formula, case, functional, remark, 0 K dissociation energy [eV]
gas-phase dissociation HfMe(NMe2)⁻ → HfMe + NMe2⁻, -, ωB97M-V//ωB97X-D3(BJ), not checked against measurements; more diffuse functions might bind the anion more, 3.56
gas-phase dissociation AlMe(nPr)⁻ → Al(nPr) + CH3⁻, -, ωB97M-V//ωB97X-D3(BJ), not checked against measurements, 2.78
dissociation of gaseous MoO(OH)2⁻ into MoO(OH)⁻ and OH, -, ωB97M-V//ωB97X-D3(BJ), not checked against measurements, 4.61
gas-phase dissociation GeCl2(NMe2)2⁺ → GeCl(NMe2)2⁺ + Cl, -, ωB97M-V//ωB97X-D3(BJ), not checked against measurements, 2.49
the gas-phase dissociation AlH2(NiPr2)⁻ → AlH2⁻ + NiPr2, -, ωB97M-V//ωB97X-D3(BJ), not checked against measurements; the ion is at best metastable, 2.81
the gas-phase dissociation CuCl(SMe2)⁺ → Cu(SMe2) + Cl⁺, -, ωB97M-V//ωB97X-D3(BJ), not checked against measurements; the double hybrid and the other functionals disagree, 9.17
the gas-phase dissociation GaCl2(NHtBu)⁺ → GaCl2⁺ + NHtBu, -, ωB97M-V//ωB97X-D3(BJ), not checked against measurements; the ion is at best metastable, 2.93
gas-phase dissociation Hacnac⁻ → CH3C(O)CHC(CH3)NH⁻ + CH3, parent molecule: 4-methylamino-3-penten-2-one, ωB97M-V//ωB97X-D3(BJ), not checked against measurements; more diffuse functions might bind the anion more; the ion is at best metastable; a dipole-bound anion wouldn't show in this basis, 0.59